Simulation summary

Na2MoO2Se2 [C2/c] by DFT-r2SCAN (remark: doubtful) -> hole eff. mass (directional harmonic avg.) 1.308 m0
Ga6PAs5 [P3m1] by DFT-r2SCAN -> hole eff. mass (directional harmonic avg.) 0.166 m0
Ga4Al2As5Sb [P3m1] by DFT-r2SCAN -> hole eff. mass (directional harmonic avg.) 0.234 m0
Mg4ZnO5 [I4/m] by DFT (LDA) (remark: doubtful) -> hole eff. mass (directional harmonic avg.) 2.362 m0
RbLi2Sb [R3m] by DFT-r2SCAN -> hole eff. mass (directional harmonic avg.) 0.439 m0
BaPb2S3 [P-3m1] by DFT-PBEsol (remark: doubtful) -> hole eff. mass (directional harmonic avg.) 0.285 m0
CsLaTi2O6 [C2/m] by DFT-PBEsol (remark: doubtful) -> hole eff. mass (directional harmonic avg.) 1.179 m0
RbCdAs [P4/nmm] by DFT-r2SCAN -> hole eff. mass (directional harmonic avg.) 0.459 m0
SnSi5C6 [Pmm2] by EV93 -> hole eff. mass (directional harmonic avg.) 0.630 m0
Sc3LuO6 [P3m1] by optPBE-vdW -> hole eff. mass (directional harmonic avg.) 0.903 m0
MgBe3Se4 [P-43m] by DFT-PBEsol -> hole eff. mass (directional harmonic avg.) 0.429 m0, G_Hill 34.33 GPa, Young's modulus (Voigt–Reuss–Hill average) 88.47 GPa, max. Γ phonon freq. (computed cell) 540.2 1/cm, mixing enthalpy with respect to F-43m MgSe and F-43m BeSe 72.98 meV/atom, ν_H 0.288
TlCdFBr2 [P2_1/m] by TASK (remark: doubtful) -> hole eff. mass (directional harmonic avg.) 1.446 m0
In4P2AsSb [I-42m] by DFT-r2SCAN -> hole eff. mass (directional harmonic avg.) 0.073 m0
Ca2LaFeO6 [Fm-3m] by EV93 (remark: not the ground state; doubtful) -> hole eff. mass (directional harmonic avg.) 1.994 m0
RaSnCl3F3 [P1] by DFT-PBEsol (remark: doubtful) -> hole eff. mass (directional harmonic avg.) 6.144 m0
Be4CdTe5 [I-4m2] by DFT-r2SCAN -> hole eff. mass (directional harmonic avg.) 0.344 m0, G_Hill 32.49 GPa, Young's modulus (Voigt–Reuss–Hill average) 81.50 GPa, C11 104.2 GPa, C12 19.58 GPa